Calculated properties

With r²SCAN-D4//ωB97X-D3(BJ), we obtain for electron-impact cracking of WCl$_{5}$(NiPr$_{2}$) gas to WCl$_{5}$⁺ + NiPr$_{2}$ + 2e⁻ (remark: not checked against measurements) a thermochemical onset at 0 K of 10.25 eV.
With r²SCAN-D4//ωB97X-D3(BJ), we obtain for the gas-phase dissociative ionization e⁻ + MoF5(hmds) → MoF4(hmds) + F⁺ + 2 e⁻ (hmds: bis(trimethylsilyl)amido) (remark: not checked against measurements) a thermochemical onset at 0 K of 21.33 eV.
With r²SCAN-D4//ωB97X-D3(BJ), we obtain for the gas-phase dissociative ionization e⁻ + MgCp(SMe) → MgCp + SMe⁺ (rearranged) + 2 e⁻ (remark: not checked against measurements) a thermochemical onset at 0 K of 11.10 eV.
Calculations on the gas-phase reaction TiCl$_{4}$(py) + e⁻ → TiCl$_{3}$(py)⁻ + Cl (py: pyridine) with B2GP-PLYP-D3(BJ)//ωB97X-D3(BJ) (remark: not checked against measurements) yield a thermochemical onset at 0 K of 1.89 eV.
Calculations on the gas-phase dissociative ionization e⁻ + CrO2H(OiPr) → CrO2(OiPr) + H⁺ + 2 e⁻ with CCSD(T)//ωB97X-D3(BJ) (remark: not checked against measurements; some of this molecule's thresholds have a large triples correction; spin-contaminated) yield a thermochemical onset at 0 K of 16.21 eV.
With B2GP-PLYP-D3(BJ)//ωB97X-D3(BJ), we obtain for the gas-phase dissociative ionization e⁻ + Se(SMe)2 → Se(SMe) + SMe⁺ (rearranged) + 2 e⁻ (remark: not checked against measurements) a thermochemical onset at 0 K of 9.99 eV.
With r²SCAN-D4//ωB97X-D3(BJ), we obtain for dissociative electron ionisation of an isolated PH$_{2}$(NiPr$_{2}$) molecule giving neutral PH(NiPr$_{2}$), H⁺ and 2 outgoing electrons (remark: not checked against measurements) a thermochemical onset at 0 K of 16.52 eV.
With r²SCAN-D4//ωB97X-D3(BJ), we obtain for the gas-phase dissociative electron attachment e⁻ + MoCl5(NiPr2) → MoCl5⁻ + NiPr2 (remark: not checked against measurements) a thermochemical onset at 0 K of -2.83 eV.
With CCSD(T)//ωB97X-D3(BJ), we obtain for electron-impact cracking of HfCl$_{4}$(C$_{2}$H$_{4}$) gas to HfCl$_{4}$⁺ + C$_{2}$H$_{4}$ + 2e⁻ (remark: not checked against measurements) a thermochemical onset at 0 K of 11.68 eV.
With PBE0-D3(BJ)//ωB97X-D3(BJ), we obtain for the gas-phase dissociative ionization e⁻ + Y(NH2)(NEtMe)2 → Y(NH2)(NEtMe)⁺ (rearranged) + NEtMe + 2 e⁻ (remark: not checked against measurements) a thermochemical onset at 0 K of 8.53 eV.
With PBE0-D3(BJ)//ωB97X-D3(BJ), we obtain for the gas-phase dissociative electron attachment e⁻ + SeMe(NEt2) → Se(NEt2)⁻ + CH3 (remark: not checked against measurements) a thermochemical onset at 0 K of 0.76 eV.
With B2GP-PLYP-D3(BJ)//ωB97X-D3(BJ), we obtain for the gas-phase dissociative electron attachment e⁻ + ScCl2(NHtBu) → ScCl2 + NHtBu⁻ (remark: not checked against measurements) a thermochemical onset at 0 K of 3.68 eV.
With B2GP-PLYP-D3(BJ)//ωB97X-D3(BJ), we obtain for the gas-phase ion-pair formation e⁻ + BMe3(OMe2) → BMe2(OMe2)⁺ + CH3⁻ + e⁻ (remark: not checked against measurements) a thermochemical onset at 0 K of 8.30 eV.
With r²SCAN-D4//ωB97X-D3(BJ), we obtain for the gas-phase dissociative electron attachment e⁻ + CoH(cod) → CoH⁻ + cod (cod: 1,5-cyclooctadiene) (remark: not checked against measurements; a ground state's spin is unsure) a thermochemical onset at 0 K of 1.31 eV.
Calculations on the gas-phase ion-pair formation e⁻ + Te(NEtMe)2 → Te(NEtMe)⁻ + NEtMe⁺ (rearranged) + e⁻ with r²SCAN-D4//ωB97X-D3(BJ) (remark: not checked against measurements) yield a thermochemical onset at 0 K of 5.26 eV.
With PBE0-D3(BJ)//ωB97X-D3(BJ), we obtain for the gas-phase ion-pair formation e⁻ + Ti(tBu)(OMe)3 → Ti(tBu)(OMe)2⁺ + OCH3⁻ + e⁻ (remark: not checked against measurements) a thermochemical onset at 0 K of 8.85 eV.
With B2GP-PLYP-D3(BJ)//ωB97X-D3(BJ), we obtain for the gas-phase ion-pair formation e⁻ + Zr(SiH3)(NMe2)3 → Zr(SiH3)(NMe2)2⁻ + NMe2⁺ (rearranged) + e⁻ (remark: not checked against measurements) a thermochemical onset at 0 K of 9.43 eV.
Calculations on the gas-phase dissociative electron attachment e⁻ + Mg(EtCp)(NH2) → Mg(NH2) + EtCp⁻ with CCSD(T)//ωB97X-D3(BJ) (remark: not checked against measurements) yield a thermochemical onset at 0 K of 1.85 eV.
Calculations on the gas-phase dissociative ionization e⁻ + GaMe3(py) → GaMe2(py) + CH3⁺ + 2 e⁻ (py: pyridine) with ωB97M-V//ωB97X-D3(BJ) (remark: not checked against measurements) yield a thermochemical onset at 0 K of 12.83 eV.
With CCSD(T)//ωB97X-D3(BJ), we obtain for the gas-phase dissociative ionization e⁻ + Si(OMe)2(OiPr) → Si(OMe)2 + OiPr⁺ (rearranged) + 2 e⁻ (remark: not checked against measurements) a thermochemical onset at 0 K of 8.60 eV.
With CCSD(T)//ωB97X-D3(BJ), we obtain for the gas-phase dissociative ionization e⁻ + CoCp(PH3) → CoCp⁺ + PH3 + 2 e⁻ (remark: not checked against measurements; some of this molecule's thresholds have a large triples correction) a thermochemical onset at 0 K of 8.46 eV.
With B2GP-PLYP-D3(BJ)//ωB97X-D3(BJ), we obtain for the gas-phase ion-pair formation e⁻ + Hf(OMe)3(OSiMe3) → Hf(OMe)3⁺ + OSiMe3⁻ + e⁻ (remark: not checked against measurements) a thermochemical onset at 0 K of 9.05 eV.
With PBE0-D3(BJ)//ωB97X-D3(BJ), we obtain for the gas-phase dissociative electron attachment e⁻ + Co(CO)2(NO)(thf) → Co(CO)2(thf) + NO⁻ (thf: tetrahydrofuran) (remark: not checked against measurements) a thermochemical onset at 0 K of 1.69 eV.
Calculations on the gas-phase dissociative ionization e⁻ + BCl2(NMe2) → BCl2 + NMe2⁺ (rearranged) + 2 e⁻ with B2GP-PLYP-D3(BJ)//ωB97X-D3(BJ) (remark: not checked against measurements) yield a thermochemical onset at 0 K of 11.08 eV.
Calculations on the gas-phase dissociative ionization e⁻ + V(NtBu)Br3 → VBr3 + NtBu⁺ (rearranged) + 2 e⁻ with r²SCAN-D4//ωB97X-D3(BJ) (remark: not checked against measurements; the double hybrid and the other functionals disagree) yield a thermochemical onset at 0 K of 10.14 eV.
Calculations on the gas-phase dissociative ionization e⁻ + TaF4(NHMe) → TaF3(NHMe) + F⁺ + 2 e⁻ with CCSD(T)//ωB97X-D3(BJ) (remark: not checked against measurements) yield a thermochemical onset at 0 K of 23.63 eV.
Calculations on the gas-phase dissociative ionization e⁻ + FeCp(SiH3)(CO)2 → Fe(SiH3)(CO)2⁺ (rearranged) + Cp + 2 e⁻ with ωB97M-V//ωB97X-D3(BJ) (remark: not checked against measurements; the double hybrid and the other functionals disagree; spin-contaminated) yield a thermochemical onset at 0 K of 11.24 eV.
With ωB97M-V//ωB97X-D3(BJ), we obtain for the gas-phase dissociative ionization e⁻ + ScEt2(OH) → ScEt2 + OH⁺ + 2 e⁻ (remark: not checked against measurements) a thermochemical onset at 0 K of 18.66 eV.
Calculations on the gas-phase ion-pair formation e⁻ + YPhCl2 → YPhCl⁺ + Cl⁻ + e⁻ with PBE0-D3(BJ)//ωB97X-D3(BJ) (remark: not checked against measurements) yield a thermochemical onset at 0 K of 7.54 eV.
With B2GP-PLYP-D3(BJ)//ωB97X-D3(BJ), we obtain for the gas-phase dissociative ionization e⁻ + SbH2(OtBu) → SbH2 + OtBu⁺ (rearranged) + 2 e⁻ (remark: not checked against measurements) a thermochemical onset at 0 K of 8.60 eV.
With ωB97M-V//ωB97X-D3(BJ), we obtain for the gas-phase dissociative ionization e⁻ + Sb(NEtMe)2(OH) → Sb(NEtMe)2 + OH⁺ + 2 e⁻ (remark: not checked against measurements) a thermochemical onset at 0 K of 16.63 eV.
Calculations on the DD process e⁻ + NbCl$_{5}$(NC5H5) → NbCl$_{4}$(NC5H5)⁺ + Cl⁻ + e⁻ in the gas phase (py: pyridine) with B2GP-PLYP-D3(BJ)//ωB97X-D3(BJ) (remark: not checked against measurements) yield a thermochemical onset at 0 K of 6.49 eV.